Simulation summary

## magnesium- and hafnium-codoped wurtzite AlN, with 8.33% and 8.33% of cation sites occupied, respectively, (0001) film, -2% epitaxial strain, one Al₄₀Mg₄Hf₄N₄₈ SQS supercell
r²SCAN+rVV10 results
mean Born effective charge of N (perpendicular to c): -2.58 e
mean Born effective charge of N (along c): -2.74 e

## zinc- and zirconium-codoped wurtzite AlN, with 8.33% and 8.33% of cation sites occupied, respectively, (0001) film, +1% epitaxial strain, one Al₄₀Zn₄Zr₄N₄₈ SQS supercell
r²SCAN+rVV10 results
mean Born effective charge of N (perpendicular to c): -2.62 e
mean Born effective charge of N (along c): -2.83 e